First-principles data

compound & system & method & remark & infrared band strength per cell, summed over the two in-plane axes [km/mol] \\
\hline
hydroxylated monoclinic HfO$_{2}$(-111) with terminal and bridging OH densities of 2.3 and 2.3 nm⁻² respectively & band of the antisymmetric C-H stretch of CH3 bonded to In (4 modes per cell) at the reacting site after the step O-H* + InMe3 → O-InMe2* + CH4, cell area 1.3 nm² & PBEsol & not checked against measurements; another conformer than in r2SCAN+rVV10; noisy force constants; the product may have lower forms; rough, from few k-points & 18 \\